Computed values

Mg2O(SO4) (I41/amd) by r2SCAN+U+rVV10 → ΔH_f -2.34 eV per atom